According to r²SCAN, TaVSe5 (space group Pm) (at 9 GPa) has a density of states within about 0.2 eV of the Fermi energy of 0.619 states/eV per atom. At the GGA-PBE level, CaNiPI (space group R3m) shows a density of states within about 0.2 eV of the Fermi energy of 0.820 states/eV per atom, a mean carrier speed at the Fermi energy of 2.308 10⁵ m/s, a spin polarization near the Fermi level of 12.01 % and a largest on-site spin moment of 0.201 μB. At the r²SCAN level, theta-Ni2Si (space group P63/mmc) (under an applied pressure of 5 GPa) shows a density of states within about 0.2 eV of the Fermi energy of 0.521 states/eV per atom. At the r²SCAN level, face-centered cubic Au shows a density of states within about 0.2 eV of the Fermi energy of 0.270 states/eV per atom, a mean carrier speed at the Fermi energy of 14.27 10⁵ m/s, a Voigt–Reuss–Hill shear modulus of 18.73 GPa, a VRH Young's modulus of 54.00 GPa, an elastic stiffness constant C11 of 169.6 GPa and an elastic stiffness constant C12 of 147.4 GPa. Measurements on it find a shear modulus of 28 GPa (hard), a Young's modulus of 81 GPa (hard), a C11 of 192.44 GPa (single crystal, 296.5 K) and a C12 of 162 GPa (cubic, single crystal, 298 K, adiabatic). According to GGA-PBEsol, fcc Al has a density of states within about 0.2 eV of the Fermi energy of 0.402 states/eV per atom and a mean carrier speed at the Fermi energy of 14.16 10⁵ m/s. According to PBEsol+D3(BJ)+SOC, rock-salt HgS (under an applied pressure of 8 GPa) has a density of states within about 0.2 eV of the Fermi energy of 0.405 states/eV per atom and a mean carrier speed at the Fermi energy of 6.741 10⁵ m/s. At the GGA-PBE level, Mn6ZnSnC2 (space group P4/mmm) shows a density of states within about 0.2 eV of the Fermi energy of 0.754 states/eV per atom, a spin polarization near the Fermi level of -37.89 % and a largest on-site spin moment of 1.708 μB. According to GGA-PBEsol, ZrAlB4 (space group Pmmm) ((001) in-plane biaxial strain of +1%) has a density of states within about 0.2 eV of the Fermi energy of 0.164 states/eV per atom, a strain energy of 2.749 meV/atom and a mean in-plane normal stress in the tension-positive convention of 4.841 GPa. At the LDA level, ThBi2 (space group P4/nmm) (remark: doubtful) shows a density of states within about 0.2 eV of the Fermi energy of 0.442 states/eV per atom. At the r²SCAN+rVV10 level, Zr3Mo3GaSn (space group R3) (under an applied pressure of 9 GPa) shows a density of states within about 0.2 eV of the Fermi energy of 0.981 states/eV per atom. According to PBE+D3(BJ), Ag2Te (space group F-43m) (under an applied pressure of 2 GPa) (remark: doubtful: the average over energy may be far from the value at the Fermi level itself, and can even change the other way) has a density of states within about 0.2 eV of the Fermi energy of 0.113 states/eV per atom. At the GGA-PBEsol level, Hg4SSe2Te (space group Cm) (on the lattice of Pb4SSe2Te) shows a density of states within about 0.2 eV of the Fermi energy of 0.218 states/eV per atom. At the AM05 level, NbSnO4 (space group Cmmm) (under an applied pressure of 3 GPa) shows a density of states within about 0.2 eV of the Fermi energy of 0.253 states/eV per atom. According to GGA-PBEsol, Sc2CoSiP4 (space group P-6m2) has a density of states within about 0.2 eV of the Fermi energy of 0.832 states/eV per atom. According to GGA-PBEsol, V6AlIn (space group Pm-3) has a density of states within about 0.2 eV of the Fermi energy of 1.732 states/eV per atom, a spin polarization near the Fermi level of -13.29 % and a largest on-site spin moment of 0.267 μB. According to GGA-PBEsol, LiSbS2 (space group Pmmm) has a density of states within about 0.2 eV of the Fermi energy of 0.377 states/eV per atom and a mean carrier speed at the Fermi energy of 5.189 10⁵ m/s. At the TPSS level, NaCl-type CeS (remark: doubtful) shows a density of states within about 0.2 eV of the Fermi energy of 2.041 states/eV per atom. At the LDA level, MgGe2TiTe5 (space group P3m1) shows a density of states within about 0.2 eV of the Fermi energy of 0.435 states/eV per atom and a largest on-site spin moment of 0.006 μB. At the PBE+D3(BJ) level, MoNbS2Se2 (space group P-6m2) shows a density of states within about 0.2 eV of the Fermi energy of 0.469 states/eV per atom. At the GGA-PBE level, LuAuGe (space group P63mc) (-0.5% [0001] uniaxial strain) (remark: doubtful) shows a density of states within about 0.2 eV of the Fermi energy of 0.151 states/eV per atom. At the GGA-PBEsol level, Ba2RuPbO6 (space group P4/mmm) (remark: doubtful) shows a density of states within about 0.2 eV of the Fermi energy of 0.236 states/eV per atom, a spin polarization near the Fermi level of -46.62 % and a largest on-site spin moment of 1.346 μB. At the GGA-PBE level, Fe2Ru3Ni3 (space group Pmmm) shows a density of states within about 0.2 eV of the Fermi energy of 1.087 states/eV per atom, a spin polarization near the Fermi level of 1.78 % and a largest on-site spin moment of 2.379 μB. According to LDA, Zn4ZrP2Sb2 (space group P4/mmm) has a density of states within about 0.2 eV of the Fermi energy of 0.211 states/eV per atom. According to GGA-PBE, Pt2CoNi (space group I-4m2) has a density of states within about 0.2 eV of the Fermi energy of 1.154 states/eV per atom, a mean carrier speed at the Fermi energy of 2.972 10⁵ m/s, a spin polarization near the Fermi level of -55.45 % and a largest on-site spin moment of 1.842 μB.